BaAu2GaAl (P4/nmm), (100) surface, 4.6 Å film | HSE06 | electronic density of states near the Fermi level (within about 0.2 eV) 0.516 states/eV per atom
Hf3O8Ti (Immm, no. 71) | PBEsol | static dielectric constant 50.1
CdMg4O6Zn (C2/m, no. 12), neutral point defect Vac_Zn, pure-element reservoirs, 48-atom supercell | r2SCAN | formation energy 5.24 eV
(11-20)-oriented Ga2Pt2ScSr surface (P-3m1, no. 164), thickness t = 8.8 Å | PBEsol | electronic density of states near the Fermi level (within about 0.2 eV) 0.698 states/eV per atom
(110)-oriented Pd2ScTi surface (P4/mmm, no. 123), thickness t = 8.9 Å | PBEsol | electronic density of states near the Fermi level (within about 0.2 eV) 1.117 states/eV per atom
cesium trifluorostannate (Pnma, no. 62), neutral point defect Vac_F (site 2 of 3), calculated in a cell of 40 atoms | r2SCAN+D3(BJ)-ATM | net spin magnetic moment per cell 1 Bohr magnetons | largest local spin magnetic moment μ_spin 0.102 Bohr magnetons
(10-10)-oriented Al3Pd2RhZr3 surface (P-62m, no. 189), thickness t = 12.4 Å | BEEF-vdW | calculated band-gap energy 0.00 eV
(11-20)-oriented CuPt-ordered AsGa2P surface, thickness t = 3.9 Å | SevenNet-0 (machine-learned potential) | surface energy γ 0.50 J/m²
(001)-oriented As2Fe4Sc surface (P4_2/mnm, no. 136), thickness t = 9.3 Å | PBEsol+DMFT | calculated band-gap energy 0.00 eV
MgTiIrAl (F-43m) | HSE06 | calculated smallest direct gap 1.848 eV
yttrium(III) phosphate (P6_222, no. 180) | HSE06 | formation energy from the elements -3.07 eV/atom
MgYHgTl (F-43m), (110) surface, 15.3 Å film | r2SCAN | work function φ 3.85 eV
Au3Cu3Ga (P63/m), (10-10) surface, 12.5 Å film | r2SCAN | electronic density of states near the Fermi level (within about 0.2 eV) 0.297 states/eV per atom
MnO4Pd (C2/m, no. 12), freestanding sheet, 1 monolayer | r2SCAN+rVV10 (remark: not the ground state) | largest local spin magnetic moment μ_spin 2.709 Bohr magnetons
(010)-oriented Ca2CdPt2 surface (Immm, no. 71), thickness t = 11.6 Å | HSE06 | work function φ 3.23 eV
Al2Mo3W3 (R32, no. 155) | PBEsol | second-order elastic constant C33 410.6 GPa | second-order elastic constant C44 158.4 GPa | Hill-averaged Poisson ratio 0.268 | polycrystalline longitudinal sound velocity 5.971 km s⁻¹ | isotropic aggregate VS 3.363 km s⁻¹ | θD^el 451.4 K
(110)-oriented Mo2Ta3W surface (P4/mmm, no. 123), thickness t = 4.5 Å | HSE06 | calculated band-gap energy 0.00 eV
tetragonal double perovskite AgAuCl6Cs2 | HISS+SOC | calculated smallest direct gap 2.335 eV
(001)-oriented BNbW surface (Cmcm, no. 63), thickness t = 6.3 Å | PBEsol | surface energy γ 3.88 J/m²
Y3Au4Ga2 (C2/m), (001) surface, 7.7 Å film | PBEsol | work function φ 4.04 eV
(110)-oriented Heusler Co2GeTi surface, thickness t = 4.1 Å | PBEsol+DMFT | largest long-lived d-shell local moment in the paramagnetic state 0.142 Bohr magnetons | largest equal-time local magnetic moment of any d shell 1.592 Bohr magnetons | mass enhancement m*/m 1.298
(0001)-oriented IrNi2Sc4 surface (R-3m, no. 166), thickness t = 7.2 Å | r2SCAN | work function φ 2.67 eV
Al5NP4 (I-4, no. 82), neutral point defect Vac_P, calculated in a cell of 30 atoms | vdW-DF-cx | calculated largest spacing between adjacent energy levels near the Fermi level 0.824 eV | calculated E_LUMO − E_HOMO 0.000 eV
CsUAuSe3 (Cmcm), (110) surface, 8.0 Å film | r2SCAN+SOC | net spin moment 0.32 Bohr magnetons per atom
Se8Sn2TaZr (P2/m, no. 10), freestanding sheet, 2 layers thick | HSE12 (remark: doubtful: the cells may differ in a second way, such as a distortion that only some of them made, so their differences needn't come from the stated change) | electronic density of states near the Fermi level (within about 0.2 eV) 0.105 states/eV per atom
HfPtSi (Pnma, no. 62), point defect Fe_Pt, substituted fraction x = 1/8 | PBEsol (remark: doubtful: the moment doesn't fit the electron count, so bands are partly filled on this k-mesh) | net spin magnetic moment per cell 1.099 Bohr magnetons | largest local spin magnetic moment μ_spin 0.781 Bohr magnetons
In3Ir2Mg3Rh (P-62m, no. 189) | BLYP | electronic density of states near the Fermi level (within about 0.4 eV) 0.407 states/eV per atom
In2GaTe2Se (Imm2), (100) surface, 4.2 Å film | HSE06 | work function φ 4.91 eV
La4Cu8Ge2SbP5 (Fmm2) | r2SCAN+SOC | electronic density of states near the Fermi level (within about 0.4 eV) 0.177 states/eV per atom
Ni2GaS3 (Cc), neutral Ga-on-Ni antisite (site 2 of 2), 36-atom cell | rVV10 | electronic density of states near the Fermi level (within about 0.4 eV) 0.733 states/eV per atom
Mg2TaPd9 (P4/mmm), neutral Pd vacancy (site 4 of 4), 24-atom cell, from the pure elements | r2SCAN-L (remark: doubtful: it includes the strain energy of another functional's geometry) | formation energy 1.63 eV
In4GaP3As2 (Imm2), (100) surface, 6.2 Å film | HSE06 | calculated band-gap energy 1.19 eV